crystal, space group, system, method, work function Φ [eV]
Hf4NiP(100) slab, "P4/mcc, #124", "Hf-terminated, with Hf and Ni beneath", r²SCAN, 3.7
Ta5Si(110) slab, "Cmmm, #65", "Si-terminated, with Ta beneath", r²SCAN, 4.7
Ca8Sb5Te, I-4, "(101) surface, ending in Sb over Ca and Sb", r2SCAN+rVV10, 4.6
MnP-type ZrTe, Pnma, "(001) surface, ending in Te over Zr", r²SCAN, 3.8
CeZnIn(10-10) slab, "P63/mmc, #194", "terminated by a half-occupied layer of Ce, with ZnIn beneath", r²SCAN, 2.3
Mn3Pd5(221) slab, "Cmmm, #65", "Mn3Pd5-terminated, with Mn3Pd5 beneath", r²SCAN, 4.6
ε-AuSn2(010) slab, -, "Sn-terminated, with Au beneath", r²SCAN, 4.3
Co9Si4B2(001) slab, "I-42m, #121", "terminated by CoB (out of CoB2), with 2 Si beneath", r²SCAN, 4.9
Ti7TaC8(100) slab, "Fm-3m, #225", "Ti4C4-terminated, with Ti3TaC4 beneath", r²SCAN, 4.3
BaAuSn3, I4mm, "(112) surface, ending in Sn over BaSn2", r²SCAN, 3.8
CaHg2(10-11) slab, "P6/mmm, #191", "Hg-terminated, with Ca beneath", r²SCAN, 3.3
Y2ScMgO, P4/mmm, "(100) surface, ending in YMg over YScO", r²SCAN, 3.1
Ba4InP4(001) slab, "P42/nmc, #137", "In-terminated, with 2 Ba beneath", r2SCAN+rVV10, 3.3
Ir3Sn7(100) slab, "Im-3m, #229", "terminated by 2 Sn, with IrSn4 beneath", r²SCAN, 4.5
Sm2Co5Ga2(0001) slab, "R-3m, #166", "Sm-terminated, with 3 Co beneath", r²SCAN, 2.2
Nb3Sb(110) slab, "Pm-3n, #223", "Sb-terminated, with Nb beneath", r²SCAN, 4.4